| compound | system | functional | remark | result |
|---|---|---|---|---|
| Si(100)-(2×1) surface with every surface dimer terminated by one Cl per atom | etch step (*Ge)SiCl3 + HCl(g) → *GeH + SiCl4(g) (HCl breaking the last Si-Ge back bond; once the site has reacted with 2 Cl2; Ge in place of two of the site's Si neighbours), 1.18 nm² cell | rev-vdW-DF2//r²SCAN+rVV10 | r2SCAN+rVV10 missed its lab check on barriers; a higher saddle may lie on the way; a lower path may exist; includes the strain of a crowded layer; other bonds change too | activation energy barrier, intermediate as reference 2.50 eV; transition state energy with respect to the separated reactants 0.46 eV; reverse activation barrier relative to the adsorbed products 3.22 eV |
| hydroxylated bixbyite In2O3(111) slab carrying 3.4 bridge-bonded OH per nm² | band of the bend of OH bonded to three In (the higher in wavenumber of 2 such; one mode per cell) at the reacting site before the step O-H* + MoO2Cl2 → O-MoO2Cl* + HCl, 1.8 nm² cell | rev-vdW-DF2 | not checked against measurements | IR intensity per cell with the field normal to the surface 1.0 km/mol |
| Cs–Re pair (neutral atoms, isolated) | lowest electronic state found | scalar-relativistic r²SCAN | - | energy of the HOMO with the atoms 0.4 Å apart -3.60 eV; energy of the HOMO with the atoms 0.45 Å apart -5.74 eV; energy of the HOMO with the atoms 0.5 Å apart -5.81 eV; energy of the HOMO with the atoms 0.6 Å apart -2.51 eV; energy of the HOMO with the atoms 0.7 Å apart -3.21 eV; energy of the HOMO with the atoms 0.8 Å apart -4.46 eV |
| reaction Ru(dmbd)* + O* → Ru(CH3C(CH2)C(CH2)CH2)* + OH* on Ru(10-15) | dmbd: 2,3-dimethylbutadiene | optB88-vdW//rev-vdW-DF2 | the same calculation in rev-vdW-DF2 missed its lab check | ΔE‡ from the separately adsorbed reactants 1.52 eV |
| pristine cobalt (0001) substrate | surface Co atom (bonded to 9 Co, and to F of the adsorbate; 0.1 Å above the adsorbate-free surface's top heavy atom; one of 4 alike) beside reacted XeF2 (split into Xe (with no bond to the surface) and 2 × F (on Co)), coverage 1.19 per nm² | RPBE ΔSCF on r²SCAN+rVV10 geometries | its lab check passed, but had no case like this; its calibration, in a metal, may not carry over; other products may be lower; about the mean of a spin-split line | Co 2p3/2 binding energy (referenced to the Fermi level, calibrated to one measured line) 778.11 eV |
| loss of CO⁺ from gaseous W(CO)4(NH3)⁺ to leave neutral W(CO)3(NH3) | - | ωB97M-V//ωB97X-D3(BJ) | not checked against measurements; far from the other functionals | dissociation energy at 0 K 8.88 eV |
| C2H4* → CH2CH* + H* on the Si-terminated NbSi2(10-12) surface | - | rev-vdW-DF2 | - | length of the breaking C-H bond in the transition state 1.81 Å; absolute value of the transition-state imaginary frequency, frozen slab 847 1/cm; transition-state net Bader charge of the adsorbate -1.58 e; ZPE difference between transition state and initial state -0.16 eV |
| gas-phase DI process e⁻ + HfCl2(NH2)2 → 2e⁻ + HfCl2(NH2)⁺ + NH2 | - | r²SCAN-D4//ωB97X-D3(BJ) | not checked against measurements | E_th (thermochemical, 0 K) 11.55 eV |